First-principles data

LC-ωPBE-D3(BJ)/SMD//B3LYP-D4 gives the Ge-Sn bond-breaking step in wet etching of GeSn (modeled by the Ge(OH)3-SnH3 cluster) by liquid water (3 further explicit waters, in pure water, associative path) (remark: this method missed its lab check) a Gibbs energy barrier at 25 °C (largest rise from the reactants or any minimum reached first) of 141.1 kJ/mol and a log10 of the Eyring rate per bond in s⁻¹ (25 °C, in pure water) of -11.9. PBE0-D3(BJ)/SMD//B3LYP-D4 predicts that the aqueous cleavage of the Zn-O bond of Zn(OH)(H2O)2-OZn(OH)(H2O)2 (a cluster model of an oxide of In, Ga, Zn or Sn, such as IGZO or ITO) by water (3 further explicit waters, in pure water, hydrolysis) (remark: this method missed its lab check; the metal has fewer neighbors than in many solids, so may react far more easily than its film; the metal may hold too few waters; ωB97M-V's barriers on metals are below measured ones; forms with a further bridge, which can be much lower, were left out) has a Gibbs energy barrier at 25 °C (largest rise from the reactants or any minimum reached first) of 39.9 kJ/mol and a log10 of the Eyring rate per bond in s⁻¹ (25 °C, in pure water) of 5.8. LC-ωPBE-D3(BJ)/SMD//B3LYP-D4 predicts that Hf–N bond cleavage in Hf(OH)3-NH2 (a cluster model of the oxidized hafnium nitride surface) by F⁻ in aqueous solution (3 further explicit waters, etchant at 1 mol/L, a path on which the metal first binds the new group) (remark: this method missed its lab check; the metal has fewer neighbors than in many solids, so may react far more easily than its film; the metal may hold too few waters; ωB97M-V's barriers on metals are below measured ones) has a Gibbs energy barrier at 25 °C (largest rise from the reactants or any minimum reached first) of 48.4 kJ/mol and a log10 of the Eyring rate per bond in s⁻¹ (25 °C, 1 mol/L of etchant) of 4.3. ωB97M-V/SMD//B3LYP-D4 gives the aqueous cleavage of the Ga-P bond of Ga(OH)2(H2O)-PH2 (a cluster model of GaP) by OH⁻ (no further explicit waters, etchant at 1 mol/L, hydrolysis) (remark: this method missed its lab check; the metal has fewer neighbors than in many solids, so may react far more easily than its film; the metal may hold too few waters; with so few waters the separated reactants lie too high, so the etchant seems too reactive; ωB97M-V's barriers on metals are below measured ones) a Gibbs energy barrier at 25 °C (largest rise from the reactants or any minimum reached first) of 94.5 kJ/mol and a log10 of the Eyring rate per bond in s⁻¹ (25 °C, 1 mol/L of etchant) of -3.8. PBE0-D3(BJ)/SMD//B3LYP-D4 gives the aqueous cleavage of the Si-Si bond of Si(SiH3)(CH3)(OH)-SiH3 (a cluster model of silicon with carbon) by OH⁻ (3 further explicit waters, etchant at 1 mol/L, associative path) (remark: this method missed its lab check; B3LYP-D4 and ωB97M-V disagree, so the saddle may be misplaced) a Gibbs energy barrier at 25 °C (largest rise from the reactants or any minimum reached first) of 65.2 kJ/mol and a log10 of the Eyring rate per bond in s⁻¹ (25 °C, 1 mol/L of etchant) of 1.4. r2SCAN-D4/SMD//B3LYP-D4 predicts that the aqueous cleavage of the Ge-Sn bond of GeF3-SnH3 (a cluster model of GeSn) by F⁻ (3 further explicit waters, etchant at 1 mol/L, an alternative to the lowest path found, associative path) (remark: this method missed its lab check; rough, as a constrained structure stands in for a saddle) has a Gibbs energy barrier at 25 °C (largest rise from the reactants or any minimum reached first) of 99.2 kJ/mol. ωB97M-V/SMD//B3LYP-D4 gives the aqueous cleavage of the Si-N bond of Si(NH2)3-NH2 (a cluster model of silicon nitride) by water (helped by F⁻) (3 further explicit waters, etchant at 1 mol/L, associative path) (remark: this method missed its lab check; ωB97M-V's Si-N barriers are far below those from measured etch rates) a Gibbs energy barrier at 25 °C (largest rise from the reactants or any minimum reached first) of 93.1 kJ/mol, a log10 of the Eyring rate per bond in s⁻¹ (25 °C, 1 mol/L of etchant) of -3.5 and a log10 of the second-order Eyring rate constant per bond in L mol⁻¹ s⁻¹ (25 °C, dilute limit) of -3.5. r2SCAN-D4/SMD//B3LYP-D4 gives the aqueous cleavage of the Si-O bond of SiF2-O in the ring SiF2O(SiH2O)3 (a cluster model of SiO2) by HF with H3O⁺ (3 further explicit waters, etchant at 1 mol/L, its parts already together, associative path) (remark: this method missed its lab check) a Gibbs energy barrier at 25 °C (largest rise from the reactants or any minimum reached first) of 52.3 kJ/mol and a log10 of the Eyring rate per bond in s⁻¹ (25 °C, 1 mol/L of preassociated etchant) of 3.6.